First-principles data

Crystal	Symmetry	System	Functional	Result
Nb4CuAl	I422	-	SevenNet-0 (machine-learned potential)	bulk modulus B_0 169 GPa
Tl2SnPbSe3	Cm	same cell size and shape as Tl2SnPbS3	DFT (LDA)	electronic density of states near the Fermi level (within about 0.2 eV) 0.073 states/eV per atom